Relaxed structures from a DFT study of Cr at the coincidence interface of Cu(111) with Si-terminated 3C-SiC(111)

They can include metastable forms and reference structures, such as a clean host or a free molecule. Learned potentials proposed many of the starting structures, and made any amorphous part.

A periodic cell (C36CrCu90Si36, net moment 3.9 μB), relaxed in r2SCAN with the first 31 atoms held:
163
Lattice="8.8487 2.1895 0 -6.3205 6.5684 0 0 0 24.6907" pbc="T T T"
Si -6.311 6.565 21.035
Si -2.102 2.193 21.056
Si 0.854 2.906 21.062
Si 3.801 3.646 21.059
Si -4.214 4.379 21.062
Si -1.255 5.106 21.078
Si 1.691 5.828 21.056
Si -3.354 7.295 21.056
Si -0.404 8.031 21.062
C 4.23 1.941 21.624
C 2.111 4.128 21.624
C 5.064 4.869 21.624
C 1.278 1.195 21.674
C 7.186 2.686 21.674
C -0.829 3.401 21.689
C -2.945 5.589 21.689
C 0.008 6.327 21.689
C 2.941 7.057 21.674
Cu 1.317 2.078 23.549
Cu -1.25 2.238 23.498
Cu 6.401 2.279 23.549
Cu -0.014 4.308 23.487
Cu -2.566 4.429 23.487
Cu -3.741 6.535 23.498
Cu 1.226 6.544 23.498
Cu -6.311 6.565 23.499
Cu -1.185 6.579 23.487
Cu 3.686 6.581 23.549
Cu 3.895 2.175 23.578
Cu 2.481 4.3 23.578
Cu 5.029 4.463 23.578
Cu -0.006 1.449 0.897
Cu 2.557 1.454 0.907
Cu 5.1 1.453 0.9
Cu -1.28 3.647 0.873
Cu 1.256 3.615 0.901
Cu 3.802 3.644 0.918
Cu 6.32 3.658 0.907
Cu -5.043 5.85 0.899
Cu 0.018 5.809 0.875
Cu 2.529 5.816 0.909
Cu -2.504 5.851 0.875
Cu 5.049 5.862 0.902
Cu 1.288 8.009 0.899
Cu -1.251 5.098 2.945
Cu 1.279 0.725 2.959
Cu -2.524 2.914 2.957
Cu -0.001 2.909 2.954
Cu 2.541 2.908 2.97
Cu 5.075 2.909 2.969
Cu 7.6 2.909 2.957
Cu -3.777 5.111 2.957
Cu 1.276 5.089 2.962
Cu 3.804 5.104 2.974
Cu -2.502 7.29 2.956
Cu 0.026 7.279 2.954
Cu 2.545 7.288 2.964
Cu -1.257 2.179 5.016
Cu 1.271 2.18 5.011
Cu 3.815 2.176 5.018
Cu 6.349 2.174 5.01
Cu -2.514 4.362 5.015
Cu 0.01 4.363 5.027
Cu 2.544 4.357 5.029
Cu 5.066 4.363 5.026
Cu 1.285 6.543 5.023
Cu -6.298 6.556 5.015
Cu -3.767 6.561 5.012
Cu -1.239 6.552 5.017
Cu 3.811 6.557 5.025
Cu 0.01 1.443 7.061
Cu 2.543 1.455 7.061
Cu 5.099 1.452 7.069
Cu -1.255 3.627 7.092
Cu 1.276 3.626 7.091
Cu 3.809 3.619 7.106
Cu 6.333 3.635 7.075
Cu -5.022 5.828 7.069
Cu -2.502 5.811 7.074
Cu 0.017 5.814 7.098
Cu 2.55 5.804 7.085
Cu 5.065 5.814 7.092
Cu 1.299 8.002 7.059
Cu 1.26 0.714 9.111
Cu 0.004 2.874 9.145
Cu 7.585 2.89 9.103
Cu -3.775 5.076 9.146
Cu 0.076 7.264 9.137
Cu 2.574 7.264 9.106
Cu -2.524 2.914 9.159
Cu 2.534 2.921 9.178
Cu 5.089 2.941 9.174
Cu -1.215 5.058 9.18
Cu 1.289 5.064 9.161
Cu 3.803 5.075 9.18
Cr -2.487 7.295 9.19
Cu 2.532 8.727 11.121
Cu -1.306 2.122 11.186
Cu 6.321 2.084 11.196
Cu 1.243 2.184 11.215
Cu 1.359 6.496 11.185
Cu -3.807 6.582 11.237
Cu 3.872 6.559 11.213
Cu 0.017 4.316 11.28
Cu 5.085 4.34 11.347
Cu -2.499 4.381 11.266
Cu -1.184 6.497 11.304
Cu 3.804 2.161 11.401
Cu 2.57 4.352 11.351
Si 0.842 2.941 13.449
Si 6.751 4.367 13.447
Si -1.253 5.106 13.437
Si -6.308 6.569 13.444
Si 2.944 0.74 13.472
Si 3.803 3.657 13.472
Si -4.182 4.383 13.451
Si 1.708 5.846 13.452
Si -0.418 8.01 13.452
C 1.262 1.231 14.111
C 4.221 1.945 14.111
C 7.17 2.665 14.104
C -0.843 3.406 14.113
C 2.115 4.143 14.117
C 5.073 4.868 14.116
C -2.932 5.605 14.115
C 0.015 6.316 14.115
C 2.973 7.058 14.107
Si 1.268 1.223 16.005
Si 4.221 1.947 16.015
Si 7.171 2.67 16
Si -0.837 3.405 16.008
Si 2.117 4.139 16.015
Si 5.068 4.865 16.014
Si -2.938 5.599 16.011
Si 0.012 6.322 16.009
Si 2.965 7.056 16.001
C -0.417 1.701 16.629
C 2.536 2.433 16.634
C 5.489 3.161 16.633
C -2.52 3.896 16.639
C 0.429 4.619 16.639
C 3.382 5.354 16.635
C -4.625 6.087 16.628
C -1.673 6.812 16.638
C 1.277 7.539 16.628
Si -0.414 1.701 18.522
Si 2.538 2.43 18.532
Si 5.488 3.162 18.531
Si -2.521 3.894 18.537
Si 0.429 4.617 18.537
Si 3.379 5.351 18.532
Si -4.625 6.082 18.522
Si -1.672 6.811 18.537
Si 1.274 7.539 18.521
C 3.802 3.648 19.145
C -6.311 6.567 19.143
C -2.093 2.19 19.152
C 0.849 2.91 19.154
C -4.21 4.384 19.154
C -1.255 5.107 19.169
C 1.69 5.84 19.152
C -3.362 7.291 19.152
C -0.404 8.028 19.154

A periodic cell (C36CrCu90Si36, net moment 3.7 μB), relaxed in r2SCAN with the first 31 atoms held:
163
Lattice="8.8487 2.1895 0 -6.3205 6.5684 0 0 0 24.6907" pbc="T T T"
Si -6.311 6.565 21.035
Si -2.102 2.193 21.056
Si 0.854 2.906 21.062
Si 3.801 3.646 21.059
Si -4.214 4.379 21.062
Si -1.255 5.106 21.078
Si 1.691 5.828 21.056
Si -3.354 7.295 21.056
Si -0.404 8.031 21.062
C 4.23 1.941 21.624
C 2.111 4.128 21.624
C 5.064 4.869 21.624
C 1.278 1.195 21.674
C 7.186 2.686 21.674
C -0.829 3.401 21.689
C -2.945 5.589 21.689
C 0.008 6.327 21.689
C 2.941 7.057 21.674
Cu 1.317 2.078 23.549
Cu -1.25 2.238 23.498
Cu 6.401 2.279 23.549
Cu -0.014 4.308 23.487
Cu -2.566 4.429 23.487
Cu -3.741 6.535 23.498
Cu 1.226 6.544 23.498
Cu -6.311 6.565 23.499
Cu -1.185 6.579 23.487
Cu 3.686 6.581 23.549
Cu 3.895 2.175 23.578
Cu 2.481 4.3 23.578
Cu 5.029 4.463 23.578
Cu 0.002 1.449 0.899
Cu 2.567 1.455 0.908
Cu 5.109 1.454 0.903
Cu -1.269 3.648 0.875
Cu 1.266 3.614 0.901
Cu 3.812 3.644 0.917
Cu 6.329 3.66 0.908
Cu 0.028 5.811 0.875
Cu 2.539 5.815 0.906
Cu -5.034 5.852 0.897
Cu -2.493 5.853 0.875
Cu 5.061 5.865 0.899
Cu 1.296 8.01 0.899
Cu -1.231 5.103 2.946
Cu 1.297 0.725 2.96
Cu -2.503 2.921 2.958
Cu 0.021 2.908 2.955
Cu 2.562 2.906 2.969
Cu 5.094 2.911 2.973
Cu 7.614 2.909 2.961
Cu -3.759 5.118 2.953
Cu 1.295 5.09 2.957
Cu 3.828 5.106 2.966
Cu -2.482 7.292 2.962
Cu 0.043 7.282 2.959
Cu 2.563 7.287 2.956
Cu -1.229 2.18 5.015
Cu 1.307 2.176 5.013
Cu 3.844 2.178 5.029
Cu 6.369 2.175 5.025
Cu -2.489 4.379 5.014
Cu 0.043 4.364 5.017
Cu 2.584 4.362 5.011
Cu 5.102 4.371 5.026
Cu -6.276 6.548 5.003
Cu 1.312 6.542 5.02
Cu -3.74 6.567 5.021
Cu -1.21 6.556 5.03
Cu 3.84 6.559 5.014
Cu 0.05 1.426 7.042
Cu 5.124 1.448 7.1
Cu 2.59 1.456 7.089
Cu -1.227 3.643 7.072
Cu 1.342 3.631 7.063
Cu 3.861 3.632 7.101
Cu 6.375 3.639 7.088
Cu -4.992 5.823 7.057
Cu -2.467 5.838 7.093
Cu 0.063 5.803 7.1
Cu 2.595 5.809 7.073
Cu 5.107 5.828 7.086
Cu 1.323 7.993 7.061
Cu 1.361 0.692 9.11
Cu 7.63 2.862 9.106
Cu -3.712 5.099 9.137
Cu 0.083 7.259 9.147
Cu 2.618 7.275 9.101
Cu -2.509 2.902 9.162
Cr 0.068 2.884 9.161
Cu 2.639 2.898 9.186
Cu 5.133 2.904 9.186
Cu -1.209 5.111 9.18
Cu 1.353 5.089 9.156
Cu 3.851 5.087 9.169
Cu -2.434 7.302 9.167
Cu -6.258 6.555 11.115
Cu -1.282 2.116 11.216
Cu 6.38 2.097 11.222
Cu 1.405 6.515 11.184
Cu -3.712 6.603 11.188
Cu 3.928 6.579 11.194
Cu 1.314 2.17 11.267
Cu -2.441 4.378 11.264
Cu 0.069 4.354 11.31
Cu 2.615 4.36 11.326
Cu -1.165 6.529 11.28
Cu 3.861 2.164 11.374
Cu 5.12 4.349 11.352
Si 2.935 0.742 13.448
Si 8.843 2.188 13.441
Si -4.191 4.382 13.45
Si -1.265 5.112 13.436
Si 1.694 5.843 13.449
Si 0.831 2.945 13.472
Si 3.794 3.654 13.47
Si 6.738 4.364 13.455
Si -0.432 8.008 13.459
C 1.251 1.228 14.104
C 4.209 1.946 14.113
C 7.157 2.662 14.111
C -0.855 3.408 14.115
C 2.108 4.144 14.12
C 5.06 4.867 14.118
C -2.945 5.608 14.111
C 0.004 6.316 14.119
C 2.962 7.057 14.103
Si 1.261 1.222 16.002
Si 4.213 1.946 16.014
Si 7.162 2.669 16.003
Si -0.845 3.407 16.011
Si 2.111 4.139 16.018
Si 5.06 4.864 16.015
Si -2.946 5.601 16.006
Si 0.004 6.322 16.011
Si 2.957 7.056 15.998
C -0.424 1.701 16.628
C 2.528 2.433 16.634
C 5.481 3.161 16.635
C -2.527 3.897 16.638
C 0.422 4.619 16.64
C 3.375 5.355 16.637
C -4.632 6.087 16.626
C -1.68 6.812 16.639
C 1.271 7.538 16.629
Si -0.418 1.702 18.522
Si 2.534 2.43 18.532
Si 5.484 3.162 18.532
Si -2.525 3.895 18.536
Si 0.425 4.617 18.538
Si 3.375 5.351 18.532
Si -4.629 6.082 18.52
Si -1.677 6.811 18.537
Si 1.27 7.539 18.522
C 3.798 3.648 19.146
C -6.315 6.567 19.143
C -2.097 2.191 19.151
C 0.845 2.91 19.154
C -4.213 4.384 19.154
C -1.258 5.107 19.17
C 1.687 5.84 19.153
C -3.366 7.291 19.152
C -0.407 8.028 19.154

A slab (C36CrCu90Si36, net moment 10.5 μB), relaxed in r2SCAN with the first 31 atoms held:
163
Lattice="8.8487 2.1895 0 -6.3205 6.5684 0 0 0 35.41" pbc="T T F"
Si -2.102 2.193 14.074
Si 0.854 2.906 14.081
Si 3.801 3.646 14.077
Si -4.214 4.379 14.081
Si -1.255 5.105 14.096
Si 1.691 5.828 14.074
Si -6.311 6.565 14.053
Si -3.354 7.295 14.074
Si -0.404 8.031 14.081
C 4.23 1.941 14.643
C 2.111 4.127 14.643
C 5.064 4.869 14.643
C 1.278 1.195 14.693
C 7.186 2.686 14.693
C -0.829 3.401 14.708
C -2.944 5.589 14.708
C 0.008 6.327 14.708
C 2.941 7.057 14.693
Cu -1.25 2.238 16.516
Cu -0.014 4.308 16.505
Cu -2.566 4.429 16.505
Cu -3.741 6.535 16.516
Cu 1.226 6.544 16.516
Cu -6.311 6.565 16.517
Cu -1.185 6.579 16.505
Cu 1.317 2.078 16.568
Cu 3.895 2.175 16.596
Cu 6.401 2.278 16.568
Cu 2.481 4.3 16.596
Cu 5.029 4.463 16.596
Cu 3.686 6.581 16.568
Si -2.099 2.188 6.505
Si 0.852 2.918 6.505
Si 3.802 3.646 6.503
Si -4.202 4.375 6.505
Si -1.255 5.105 6.501
Si 1.694 5.833 6.505
Si -6.311 6.565 6.502
Si -3.359 7.295 6.505
Si -0.413 8.023 6.505
C 1.274 1.213 7.109
C 4.223 1.943 7.118
C 7.172 2.673 7.109
C -0.834 3.403 7.114
C 2.116 4.132 7.118
C 5.066 4.862 7.118
C -2.939 5.592 7.114
C 0.009 6.321 7.114
C 2.959 7.051 7.109
Si 1.274 1.214 9.018
Si 4.224 1.943 9.024
Si 7.172 2.673 9.018
Si -0.834 3.403 9.023
Si 2.116 4.132 9.024
Si 5.065 4.863 9.024
Si -2.939 5.593 9.023
Si 0.009 6.321 9.023
Si 2.959 7.051 9.018
C -0.412 1.699 9.636
C 2.537 2.427 9.642
C 5.489 3.16 9.643
C -2.519 3.891 9.647
C 0.429 4.618 9.647
C 3.379 5.35 9.643
C -4.626 6.079 9.636
C -1.674 6.807 9.647
C 1.274 7.538 9.636
Si -0.412 1.701 11.538
Si 2.538 2.428 11.546
Si 5.488 3.161 11.547
Si 3.378 5.349 11.547
Si -4.625 6.078 11.538
Si 1.272 7.538 11.538
Si -2.521 3.892 11.552
Si 0.429 4.616 11.552
Si -1.673 6.808 11.553
C -2.092 2.188 12.164
C 0.85 2.909 12.166
C 3.802 3.646 12.157
C -4.209 4.381 12.166
C -1.255 5.105 12.182
C 1.69 5.839 12.164
C -6.311 6.565 12.154
C -3.363 7.289 12.164
C -0.405 8.026 12.166
Cu -0.008 1.45 18.611
Cu 2.555 1.457 18.62
Cu 5.098 1.454 18.614
Cu -1.278 3.649 18.586
Cu 1.257 3.617 18.612
Cu 3.802 3.644 18.629
Cu 6.319 3.66 18.621
Cu 0.018 5.813 18.587
Cu 2.53 5.815 18.619
Cu -5.045 5.853 18.61
Cu -2.505 5.854 18.587
Cu 5.052 5.864 18.612
Cu 1.287 8.011 18.613
Cu 1.269 0.724 20.679
Cu -2.525 2.918 20.674
Cu -0.004 2.908 20.669
Cu 2.533 2.909 20.686
Cu 5.067 2.908 20.69
Cu 7.59 2.908 20.68
Cu -3.786 5.115 20.669
Cu -1.257 5.103 20.66
Cu 1.268 5.093 20.673
Cu 3.804 5.105 20.684
Cu -2.512 7.291 20.677
Cu 0.016 7.283 20.675
Cu 2.538 7.286 20.677
Cu -1.265 2.178 22.736
Cu 1.262 2.178 22.738
Cu 3.796 2.177 22.745
Cu 6.326 2.175 22.746
Cu -2.53 4.376 22.727
Cu 0 4.366 22.733
Cu 2.538 4.37 22.732
Cu 5.065 4.369 22.742
Cu 1.267 6.55 22.741
Cu -3.788 6.563 22.741
Cu -1.257 6.555 22.741
Cu 3.798 6.56 22.738
Cu 2.53 8.738 22.736
Cu -0.003 1.434 24.791
Cu 5.056 1.448 24.811
Cu 2.521 1.455 24.813
Cu -1.278 3.647 24.79
Cu 1.276 3.645 24.791
Cu 3.801 3.64 24.805
Cu 6.328 3.64 24.813
Cu -5.055 5.827 24.802
Cu -2.532 5.836 24.805
Cu -0.001 5.818 24.813
Cu 2.532 5.829 24.802
Cu 5.054 5.83 24.802
Cu 1.262 8.007 24.807
Cu 1.284 0.691 26.872
Cu -2.565 2.894 26.873
Cr -0.005 2.904 26.923
Cu 2.558 2.907 26.875
Cu 5.06 2.9 26.871
Cu 7.566 2.871 26.874
Cu -3.791 5.084 26.863
Cu -1.287 5.119 26.874
Cu 1.27 5.125 26.874
Cu 3.78 5.095 26.864
Cu -2.533 7.291 26.87
Cu -0.011 7.276 26.87
Cu 2.534 7.289 26.863
Cu 3.796 2.168 28.924
Cu 6.31 2.168 28.923
Cu -2.525 4.354 28.909
Cu 2.517 4.36 28.91
Cu 5.038 4.357 28.917
Cu -3.785 6.54 28.914
Cu -1.267 6.558 28.923
Cu 1.266 6.567 28.916
Cu 3.791 6.551 28.907
Cu 2.527 8.749 28.909
Cu -1.289 2.16 28.982
Cu 1.281 2.16 28.982
Cu -0.001 4.387 28.983

A slab (C36CrCu90Si36, net moment 10.9 μB), relaxed in r2SCAN with the first 31 atoms held:
163
Lattice="8.8487 2.1895 0 -6.3205 6.5684 0 0 0 35.41" pbc="T T F"
Si -2.102 2.193 14.074
Si 0.854 2.906 14.081
Si 3.801 3.646 14.077
Si -4.214 4.379 14.081
Si -1.255 5.105 14.096
Si 1.691 5.828 14.074
Si -6.311 6.565 14.053
Si -3.354 7.295 14.074
Si -0.404 8.031 14.081
C 4.23 1.941 14.643
C 2.111 4.127 14.643
C 5.064 4.869 14.643
C 1.278 1.195 14.693
C 7.186 2.686 14.693
C -0.829 3.401 14.708
C -2.944 5.589 14.708
C 0.008 6.327 14.708
C 2.941 7.057 14.693
Cu -1.25 2.238 16.516
Cu -0.014 4.308 16.505
Cu -2.566 4.429 16.505
Cu -3.741 6.535 16.516
Cu 1.226 6.544 16.516
Cu -6.311 6.565 16.517
Cu -1.185 6.579 16.505
Cu 1.317 2.078 16.568
Cu 3.895 2.175 16.596
Cu 6.401 2.278 16.568
Cu 2.481 4.3 16.596
Cu 5.029 4.463 16.596
Cu 3.686 6.581 16.568
Si -2.099 2.188 6.505
Si 0.851 2.918 6.505
Si 3.801 3.646 6.503
Si -4.203 4.375 6.505
Si -1.255 5.105 6.501
Si 1.693 5.833 6.505
Si -6.312 6.565 6.502
Si -3.36 7.295 6.505
Si -0.414 8.023 6.505
C 1.273 1.213 7.109
C 4.223 1.943 7.118
C 7.172 2.673 7.109
C -0.835 3.403 7.114
C 2.115 4.132 7.118
C 5.065 4.862 7.118
C -2.94 5.592 7.114
C 0.009 6.321 7.114
C 2.959 7.051 7.109
Si 1.274 1.213 9.018
Si 4.223 1.943 9.024
Si 7.171 2.673 9.018
Si -0.835 3.403 9.023
Si 2.115 4.132 9.024
Si 5.065 4.863 9.024
Si -2.939 5.592 9.023
Si 0.009 6.32 9.023
Si 2.959 7.051 9.018
C -0.412 1.699 9.636
C 2.536 2.427 9.643
C 5.489 3.159 9.643
C -2.519 3.891 9.647
C 0.429 4.618 9.647
C 3.378 5.35 9.643
C -4.627 6.079 9.636
C -1.675 6.807 9.647
C 1.273 7.538 9.636
Si -0.412 1.7 11.538
Si 2.538 2.428 11.547
Si 5.488 3.161 11.547
Si 3.378 5.349 11.547
Si -4.625 6.078 11.538
Si 1.272 7.538 11.538
Si -2.521 3.892 11.553
Si 0.429 4.616 11.552
Si -1.673 6.808 11.553
C -2.092 2.188 12.164
C 0.85 2.909 12.166
C 3.801 3.646 12.157
C -4.21 4.381 12.166
C -1.255 5.105 12.182
C 1.69 5.839 12.164
C -6.311 6.565 12.154
C -3.363 7.289 12.164
C -0.406 8.026 12.166
Cu -0.008 1.45 18.612
Cu 2.555 1.457 18.621
Cu 5.098 1.454 18.614
Cu -1.278 3.649 18.587
Cu 1.257 3.617 18.613
Cu 3.803 3.644 18.629
Cu 6.319 3.659 18.621
Cu 0.018 5.812 18.587
Cu 2.531 5.817 18.62
Cu -5.043 5.852 18.612
Cu -2.505 5.854 18.587
Cu 5.051 5.863 18.613
Cu 1.288 8.011 18.612
Cu 1.27 0.724 20.68
Cu -2.525 2.916 20.675
Cu -0.003 2.907 20.672
Cu 2.534 2.909 20.688
Cu 5.067 2.908 20.689
Cu 7.591 2.907 20.68
Cu -3.783 5.112 20.672
Cu -1.257 5.101 20.66
Cu 1.269 5.093 20.673
Cu 3.801 5.103 20.689
Cu -2.513 7.292 20.676
Cu 0.017 7.282 20.673
Cu 2.54 7.289 20.68
Cu -1.264 2.176 22.736
Cu 1.265 2.176 22.742
Cu 3.797 2.176 22.746
Cu 6.327 2.172 22.742
Cu -2.525 4.37 22.732
Cu 0.001 4.365 22.733
Cu 2.532 4.366 22.741
Cu 5.061 4.367 22.741
Cu -3.786 6.56 22.74
Cu -1.257 6.556 22.736
Cu 1.271 6.551 22.739
Cu 3.799 6.56 22.74
Cu 2.532 8.743 22.744
Cu 0 1.447 24.801
Cu 2.53 1.449 24.811
Cu 5.056 1.447 24.813
Cu -1.265 3.637 24.792
Cu 1.266 3.636 24.803
Cu 3.793 3.635 24.811
Cu 6.319 3.634 24.803
Cu -5.054 5.83 24.806
Cu -2.526 5.829 24.803
Cu 0.001 5.827 24.801
Cu 2.532 5.826 24.806
Cu 5.056 5.825 24.8
Cu 1.264 8.012 24.807
Cu -2.528 2.902 26.849
Cu -0.007 2.903 26.849
Cu -1.266 5.087 26.849
Cu 1.265 0.715 26.864
Cu 2.528 2.899 26.883
Cu 5.05 2.899 26.883
Cu 7.586 2.901 26.854
Cu -3.794 5.084 26.854
Cu 1.258 5.094 26.855
Cu 3.79 5.084 26.866
Cu -2.532 7.282 26.882
Cu -0.007 7.281 26.866
Cu 2.528 7.28 26.863
Cu -1.28 2.173 28.899
Cu 1.212 2.164 28.904
Cu 6.364 2.175 28.907
Cu 0.001 4.347 28.9
Cu -2.521 4.368 28.9
Cu 2.497 4.398 28.907
Cu 5.072 4.404 28.907
Cu -3.815 6.505 28.904
Cu -1.237 6.51 28.905
Cu 3.782 6.54 28.908
Cu 1.259 6.561 28.908
Cu 2.536 8.735 28.907
Cr 3.788 2.17 29.141

A slab (C36CrCu91Si36, net moment 8.5 μB), relaxed in r2SCAN with the first 31 atoms held:
164
Lattice="8.8487 2.1895 0 -6.3205 6.5684 0 0 0 35.41" pbc="T T F"
Si -2.102 2.193 14.074
Si 0.854 2.906 14.081
Si 3.801 3.646 14.077
Si -4.214 4.379 14.081
Si -1.255 5.105 14.096
Si 1.691 5.828 14.074
Si -6.311 6.565 14.053
Si -3.354 7.295 14.074
Si -0.404 8.031 14.081
C 4.23 1.941 14.643
C 2.111 4.127 14.643
C 5.064 4.869 14.643
C 1.278 1.195 14.693
C 7.186 2.686 14.693
C -0.829 3.401 14.708
C -2.944 5.589 14.708
C 0.008 6.327 14.708
C 2.941 7.057 14.693
Cu -1.25 2.238 16.516
Cu -0.014 4.308 16.505
Cu -2.566 4.429 16.505
Cu -3.741 6.535 16.516
Cu 1.226 6.544 16.516
Cu -6.311 6.565 16.517
Cu -1.185 6.579 16.505
Cu 1.317 2.078 16.568
Cu 3.895 2.175 16.596
Cu 6.401 2.278 16.568
Cu 2.481 4.3 16.596
Cu 5.029 4.463 16.596
Cu 3.686 6.581 16.568
Cr 2.116 4.132 4.654
Si 2.957 0.739 6.494
Si -2.1 2.191 6.517
Si 0.894 2.959 6.48
Si 3.743 3.663 6.483
Si -1.243 5.102 6.494
Si 1.708 5.776 6.479
Si -6.308 6.564 6.515
Si 4.636 6.556 6.495
Si -0.416 8.021 6.517
C 1.271 1.225 7.095
C 4.219 1.954 7.102
C 7.172 2.673 7.102
C -0.823 3.401 7.1
C 5.056 4.855 7.102
C -2.94 5.592 7.08
C 0.02 6.317 7.1
C 2.951 7.043 7.095
C 2.115 4.132 7.265
Si 1.275 1.219 9.011
Si 4.219 1.946 9.017
Si 7.172 2.673 9.019
Si -0.829 3.405 9.015
Si 5.059 4.862 9.017
Si -2.94 5.593 9.006
Si 0.013 6.316 9.015
Si 2.957 7.045 9.011
Si 2.115 4.132 9.085
C -0.412 1.7 9.633
C 5.487 3.16 9.638
C -2.519 3.891 9.633
C -4.627 6.079 9.623
C -1.675 6.807 9.633
C 1.274 7.537 9.633
C 2.539 2.418 9.666
C 0.42 4.62 9.671
C 3.385 5.357 9.666
Si -0.411 1.701 11.536
Si 5.486 3.161 11.544
Si -2.521 3.893 11.546
Si -4.624 6.078 11.532
Si -1.674 6.808 11.546
Si 1.273 7.537 11.536
Si 2.54 2.421 11.556
Si 0.423 4.618 11.561
Si 3.383 5.353 11.556
C -2.092 2.189 12.161
C 0.849 2.909 12.171
C 3.802 3.646 12.161
C -4.206 4.384 12.17
C -1.259 5.107 12.185
C 1.69 5.84 12.168
C -6.311 6.565 12.152
C -3.362 7.285 12.167
C -0.406 8.026 12.164
Cu -0.008 1.45 18.612
Cu 2.555 1.457 18.62
Cu 5.098 1.454 18.613
Cu -1.278 3.649 18.587
Cu 1.257 3.617 18.613
Cu 3.802 3.644 18.629
Cu 6.32 3.659 18.621
Cu 0.019 5.813 18.586
Cu 2.531 5.817 18.621
Cu -5.043 5.852 18.612
Cu -2.505 5.853 18.586
Cu 5.051 5.863 18.614
Cu 1.288 8.011 18.612
Cu 1.27 0.724 20.68
Cu -2.524 2.917 20.675
Cu -0.003 2.907 20.672
Cu 2.533 2.909 20.686
Cu 5.068 2.909 20.688
Cu 7.592 2.908 20.681
Cu -3.783 5.112 20.673
Cu -1.257 5.101 20.66
Cu 1.269 5.093 20.674
Cu 3.801 5.103 20.688
Cu -2.513 7.291 20.674
Cu 0.017 7.282 20.672
Cu 2.539 7.289 20.681
Cu -1.264 2.177 22.739
Cu 1.263 2.177 22.741
Cu 3.797 2.177 22.74
Cu 6.327 2.173 22.741
Cu -2.524 4.37 22.735
Cu 0 4.365 22.735
Cu 2.53 4.367 22.74
Cu 5.061 4.367 22.74
Cu -3.786 6.559 22.739
Cu -1.257 6.555 22.735
Cu 1.269 6.552 22.739
Cu 3.799 6.559 22.741
Cu 2.533 8.744 22.744
Cu -0.002 1.448 24.804
Cu 2.528 1.449 24.803
Cu 5.057 1.447 24.805
Cu -1.265 3.637 24.802
Cu 1.264 3.638 24.803
Cu 3.792 3.637 24.803
Cu 6.32 3.636 24.804
Cu -5.054 5.828 24.805
Cu -2.526 5.828 24.803
Cu 0.001 5.826 24.804
Cu 2.529 5.827 24.805
Cu 5.057 5.827 24.803
Cu 1.265 8.014 24.806
Cu 1.259 0.713 26.86
Cu -2.532 2.9 26.861
Cu -0.004 2.901 26.86
Cu 2.525 2.901 26.861
Cu 5.052 2.9 26.861
Cu 7.58 2.899 26.861
Cu -3.794 5.091 26.86
Cu -1.267 5.089 26.861
Cu 1.262 5.09 26.862
Cu 3.79 5.09 26.861
Cu -2.532 7.279 26.861
Cu -0.003 7.278 26.862
Cu 2.527 7.28 26.861
Cu -1.268 2.169 28.902
Cu 1.26 2.17 28.902
Cu 3.789 2.169 28.903
Cu 6.316 2.168 28.903
Cu -2.531 4.358 28.903
Cu -0.002 4.359 28.903
Cu 2.526 4.359 28.904
Cu 5.053 4.358 28.904
Cu -3.796 6.548 28.901
Cu -1.267 6.548 28.904
Cu 1.262 6.548 28.903
Cu 3.79 6.548 28.903
Cu 2.524 8.738 28.902
